| Formula | Space group | System | Method | Result |
|---|---|---|---|---|
| Pb7ZnTi8O24 | Pm-3m | - | DFT-HSE06 | total magnetic moment per atom 0.00 Bohr magnetons per atom |
| Ta2Ni5 | Ibam, #72 | (100) slab, without spin polarization | DFT-r2SCAN | electron work function 4.57 eV |
| Ti3Cu4 | I4/mmm | (110) surface | DFT-r2SCAN | surface energy γ 1.96 J m⁻² |
| YMgPd | P-62m, #189 | - | DFT-r2SCAN | calculated VBM–CBM gap 0.00 eV |
| Sc4HfCo5 | P4/mmm, #123 | ion: H, by: interstitial, directions: 1 | r²SCAN (on a learned potential's structures, which DFT didn't relax again where its forces were small, with any size correction from that potential's own relaxations) | lowest energy barrier for long-range migration of interstitial H 0.84 eV |
| RhRuS4 | P21/c | - | DFT-r2SCAN | formation energy -0.58 eV/atom |
| Ga7BN8 | Cm, #8 | - | DFT-r2SCAN | formation energy -0.61 eV/atom |
| NiAs-type AlAs | - | (10-11) slab | DFT-r2SCAN | surface energy γ 0.45 J m⁻² |